First-principles data

## ordered ZnS<sub>0.4</sub>Se<sub>0.2</sub>Te<sub>0.4</sub> (R3m)
PET-OMat-S (machine-learned potential) results
atomic volume: 24.5 Å³ per atom

## Li<sub>2</sub>CaGeSe<sub>2</sub>S<sub>2</sub> (Fmm2)
PET-OMAD-S (machine-learned potential) results
min. optical phonon freq. at Γ (imag. as negative): 90.81 cm⁻¹